First-principles data

| formula | symmetry | system | theory | remark | result |
|---|---|---|---|---|---|
| orthorhombic SnZnAsP | I2$_1$2$_1$2$_1$ | - | DFT-HSE06 | - | computed minimum direct energy gap 1.179 eV; hole effective mass (harmonic mean over directions) 0.152 m0 |
| Hg3BiI3 | Pm | -1.5% uniaxial strain along [010] | DFT-PBEsol | - | power reflection coefficient at 589 nm 35.17 %; real refractive index (589 nm) 3.233; imaginary refractive index (589 nm) 1.425; real refractive index (193 nm) 1.470; imaginary refractive index (193 nm) 1.719 |
| cubic Ni$_2$Mg | Fd-3m | - | DFT-r2SCAN | - | mean density of states in a window of roughly ±0.2 eV centred on E$_F$ 0.921 states/eV per atom; Voigt–Reuss–Hill shear modulus 71.51 GPa; Young's modulus E in the Hill approximation 183.2 GPa; elastic stiffness coefficient c$_{11}$ 214.8 GPa; elastic stiffness coefficient c$_{12}$ 101.4 GPa; elastic stiffness coefficient c$_{44}$ 83.51 GPa |
| tetragonal Al$_2$WZr$_2$ | P4/mbm | - | DFT-HSE06 | - | elastic stiffness coefficient c$_{33}$ 212.6 GPa; elastic stiffness coefficient c$_{44}$ 120.3 GPa; ν$_H$ 0.248; longitudinal sound velocity v$_l$ (polycrystalline) 5.906 km/s; v$_t$ (polycrystal) 3.418 km/s; θ$_D$^el 428.1 K |
| RuCu5 | Cmmm | at 5 GPa | WC | - | mean density of states in a window of roughly ±0.2 eV centred on E$_F$ 0.803 states/eV per atom |
| orthorhombic Co$_6$Hf$_3$B$_3$Si$_2$Ge | Fmm2 | -0.75% biaxial strain in the (001) plane | DFT-PBEsol | - | mean density of states in a window of roughly ±0.4 eV centred on E$_F$ 0.516 states/eV per atom; strain energy 1.638 meV atom⁻¹; average in-plane stress (tensile positive) -3.090 GPa |
| orthorhombic La$_3$SrTe$_4$ | Cmmm | - | PET-MAD-S 1.6 (machine-learned potential) | - | Voigt–Reuss–Hill shear modulus 13.13 GPa; Young's modulus E in the Hill approximation 36.13 GPa; ν$_H$ 0.375; longitudinal sound velocity v$_l$ (polycrystalline) 3.279 km/s; v$_t$ (polycrystal) 1.464 km/s; θ$_D$^el 151.3 K |
| ordered AgBTe0.25S0.25Se1.5 | P1 | - | PET-OMAD-S (machine-learned potential) | - | formation enthalpy -0.06 eV per atom |
| ScGaGe | Cmcm | - | DFT-r2SCAN | - | formation enthalpy -0.58 eV per atom |
| rhombohedral BiAsS$_3$ | R3m | - | rVV10 | - | lowest optical phonon frequency at Γ (imaginary shown as negative) -41.50 cm⁻¹ |
| tetragonal Pd$_9$Fe$_2$Hf | P4/mmm | +1% biaxial strain in the (110) plane | HSE12s | - | mean density of states in a window of roughly ±0.4 eV centred on E$_F$ 0.301 states/eV per atom; spin polarization near E$_F$ -19.06 %; max. atomic spin moment m$_s$ 4.083 Bohr magnetons |
| AgCu3Zn4 | P4/mmm | - | DFT-HSE06 | doubtful: it includes the strain energy of another functional's geometry | formation enthalpy -0.07 eV per atom |
| tetragonal CrTa$_7$ | I4/mmm | - | HSE12s | - | computed energy gap 0.00 eV |
| tetragonal CuCo$_2$Nb$_3$ | P4/mmm | - | DFT-HSE06 | - | atomic volume 14.1 Å3/atom |
| monoclinic Ag$_2$Mn$_2$AsS$_6$ | C2/m | spins alternating (001) planes | DFT-PBEsol | - | max. atomic spin moment m$_s$ 1.643 Bohr magnetons; energy referenced to the solution from a ferromagnetic initial guess 4.62 meV per Mn atom |
| trigonal UCs$_2$I$_6$ | P-3m1 | - | DFT-r2SCAN | doubtful | mean density of states in a window of roughly ±0.2 eV centred on E$_F$ 0.485 states/eV per atom; spin polarization near E$_F$ 100 % |